bare (100) face of MgO, C atom (bonded to H, 2 C and Zr; one of 5 alike) of intact adsorbed ZrCp(NMe2)3, adsorbed at an areal density of 0.71/nm² by r2SCAN ΔSCF on r2SCAN+rVV10 geometries (remark: its lab check passed, but had no case like this; a bond of the surface opens) => EB(C 1s) (adsorbate-free surface E_vac = 0, calibrated to one experimental line) 288.97 eV
Mo (110), bare, reaction Mo(PhEt)2 → C16H19Mo* + H* (by C-H scission; Mo(PhEt)2 = bis(ethylbenzene)molybdenum) at a full inhibitor layer of acetylacetone (enol) (bound by Hacac → C5H7O2* + ½ H2; 3.3 per nm²), simulation cell cross-section 1.54 nm² by r2SCAN+rVV10 (remark: not checked against measurements) => saddle-point energy relative to the isolated reactants 1.60 eV, activation energy Ea referenced to the adsorbed state 2.35 eV, change in transition-state energy on inhibition, inhibited minus uninhibited, most favourable site on each surface 5.13 eV, reaction energy before product desorption, relative to the separated reactants 0.69 eV
rock-salt phase of AlN containing 8.33 at.% Be (cation basis) and 8.33 at.% O (anion basis), zero external stress, random alloy modelled by one Al44Be4N44O4 SQS by r²SCAN (remark: the same calculation in r2SCAN+rVV10 missed its lab check) => energy relative to the wurtzite phase 346.8 meV per formula unit
polar orthorhombic (Pca2_1) HfO2, Al on 3.12% of cation sites, Sc on 3.12% of cation sites, compensating O vacancies on 1.56% of O sites, zero external stress, one special quasi-random Hf30AlScO63 cell, domain-wall-free switching with interchange of the spacer and polar layers by GGA-PBEsol (remark: the same calculation in r2SCAN+rVV10 missed its lab check; another path to the same state is lower; real films switch at far lower fields) => forward intrinsic coercive field (maximum-slope estimate from the switching path) 15.8 MV/cm, theoretical intrinsic coercivity from the steepest slope of the polarization-reversal path, backward 12.9 MV/cm
SiO2/Si3N4 (model 2), N atom (bonded to 4 Si at 1.80 to 2.03 Å; 2.0 Å from the defect's centre; 5.5 Å into the amorphous Si3N4 from the interface) at a Si dangling bond (backed by three N) (charge +1; 6.4 Å into the amorphous Si3N4 from the interface) in a stack by HSE (remark: one small model of the interface) => ground-state IAO charge of N -1.04 e
gas-phase reaction Ir(MeCp)(cod) → Ir(cod) + MeCp, cod: 1,5-cyclooctadiene by CCSD(T)//PBE0-D3(BJ) (remark: not checked against measurements) => ΔrH(298 K) 481.8 kJ/mol
gas-phase abstraction Ir(EtCp)(chd) + H → Ir(cyclo[CH2CHCHCHCHCH])(EtCp) + H2, chd: 1,3-cyclohexadiene by PW6B95-D3(BJ)//ωB97X-D3(BJ) (remark: the same calculation in ωB97M-V missed its lab check on activation energies) => ΔH‡(298 K) relative to separated reactants on the doublet surface 6.2 kJ/mol
bare anatase TiO2(101), Mo atom (bonded to 2 O and 2 Cl, and to O of the surface) of intact adsorbed MoO2Cl2, coverage 0.86 per nm² by r2SCAN on r2SCAN+rVV10 geometries (remark: partly dissociated, with a bond stretched by over 18%) => net Bader charge of the molybdenum atom in the ground state 2.58 e